DFT results

Q: What does AM05 give for a (100) slab of Ga2AlNP2 in I-4m2 (3.6 Å slab)?
A: The ionization potential (IP) is 5.07 eV.

Q: What does PBEsol give for the (110) surface of Sc2InAlN4 in P4mm (4.5 Å film)?
A: The ionization potential (IP) is 4.04 eV.

Q: What does PBEsol give for the (100) surface of In6PSb5 in C2 (13.6 Å film)?
A: The ionization potential (IP) is 4.59 eV.

Q: What does HSE06 give for a nanosheet of Sn3S5Se (remark: doubtful)?
A: The ionization potential (IP) is 7.17 eV.

Q: What does LDA give for a nanosheet of PbAt2 in P63mc (layer number N = 1)?
A: The ionization potential (IP) is 6.18 eV.

Task: estimate the HSE06 result for a (010) slab of CuAl2Se3I in Cm (3.9 Å slab).
Answer: ionization potential (IP) 5.93 eV

Task: estimate the HSEsol result for the (100) surface of Mo2RuTe4 in P-1 (13.8 Å film).
Answer: ionization potential (IP) 4.91 eV

Task: estimate the r2SCAN+SOC result for a (010) slab of CsRb2LaF6 in C2/m (10.5 Å slab).
Answer: ionization potential (IP) 7.33 eV

Task: estimate the HSE06 result for a (001) slab of lithium peroxide in Pnma (15.4 Å slab).
Answer: ionization potential (IP) 4.98 eV

Task: estimate the HSE12s result for a sheet of ScInS3.
Answer: ionization potential (IP) 7.21 eV

Q: What does r2SCAN+rVV10 give for a (110) slab of LaNiBi in F-43m (11.7 Å slab)?
A: The ionization potential (IP) is 3.49 eV.

Q: What does EV93 give for a (010) slab of SbAlTe3 in P21/m (8.1 Å slab)?
A: The ionization potential (IP) is 4.94 eV.